GW (G0W0@HSE06) predicts that MgSe (space group P4₂/mnm) (biaxially strained by -0.8% in the (100) plane) has a calculated smallest direct gap of 4.605 eV. In the lab, unstrained MgSe (zinc blende, F-43m) shows a band gap of 4.05 eV (300 K).
evGW0@r²SCAN predicts that RbNaAu4P2 (space group I-4) has a calculated band gap of 0.69 eV.
DFT (r2SCAN) predicts that PoGa₂Se₄ (space group I4/m) has a calculated band gap of 1.70 eV.
r²SCAN+rVV10 gives ScLaNi₄ (space group F4̄3m) a density of states within about 0.2 eV of the Fermi level of 0.470 states/eV per atom.
DFT (r2SCAN) gives Si₄SeS₅O₂ (space group P1) a mean distance from Se to its 2 nearest neighbours of 2.264 Å.
rVV10 predicts that SiH₃Br (space group Cmc2₁) (external pressure of 2 GPa) has a volume of 14.7 Å³/atom.
DFT (r2SCAN) gives AlB₂P₃ (space group P3m1) a lattice constant a of 3.409 Å, a lattice constant c of 8.614 Å, a density of 2.711 g/cm³, a mean distance to the nearest neighbour of 2.029 Å, a shortest distance from P to its first shell of neighbours of 1.966 Å and a longest distance from P to its first shell of neighbours of 2.066 Å.
DFT (PBEsol) gives Rb₂NaLiTe₂ (space group P4̄m2) an elastic constant C33 of 26.87 GPa, an elastic constant C44 of 8.13 GPa, a Poisson's ratio (Hill average) of 0.281, a longitudinal speed of sound in a polycrystal of 2.904 km/s, a transverse speed of sound in a polycrystal of 1.602 km/s and an elastic Debye temperature of 163.8 K.
DFT (r2SCAN) gives 8H-ZnS (space group P63mc) (+1.6% biaxial strain in the (11-20) plane) a static dielectric constant of 8.8. Experiment gives ZnS (sphalerite, F-43m) a static permittivity of 8.32 (single crystal, clamped (constant strain)).
hybrid DFT (HSE06) gives RuTiAl (space group I4mm) (remark: doubtful: it includes the strain energy of another functional's geometry) a formation energy of -0.77 eV/atom.
PET-MAD-S 1.6 (machine-learned potential) gives Au2HgSiTe4 (space group I-42m) (remark: without LO-TO splitting) a highest zone-center phonon of 320 cm-1.
hybrid DFT (HSE06) gives LaBiAl2O6 (space group R3) a volume of 10.9 Å³/atom.
HSE12s+SOC predicts that TaNiSi (space group P-62m) has a calculated band gap of 0.00 eV.
BEEF-vdW predicts that ordered Mg₀.₅Zn₀.₅S (space group I4₁/amd) has a calculated smallest direct gap of 1.414 eV.
BEEF-vdW gives Mg₄ZnAl (space group I422) a formation energy of -0.02 eV/atom.
PET-MAD-S 1.6 (machine-learned potential) predicts that BiTeF (space group P63mc) (+2% biaxial strain in the (0001) plane, other dimensions held) has an energy relative to the unstrained cell of 6.716 meV/atom and a mean in-plane stress, positive in tension of 1.843 GPa.